| formula | symmetry | functional | remark | energy of mixing ΔE_mix (reference states: AgAuS and AgAuSe, both in space group P21/m) [meV per atom] |
|---|---|---|---|---|
| Au4Ag4Se3S | Cm | LDA | doubtful: it includes the strain energy of another functional's geometry | 4.472 |